First-principles data

According to GGA-PBEsol, palmierite-type Sr$_{3}$V$_{2}$O$_{8}$ (+2% biaxial strain in the (10-10) plane) (remark: doubtful) has a mean electron effective mass of 2.00 electron masses.

At the MVS level, ordered HgSe$_{0.75}$S$_{0.25}$ in Cm, No. 8 shows a mean electron effective mass of 0.43 electron masses.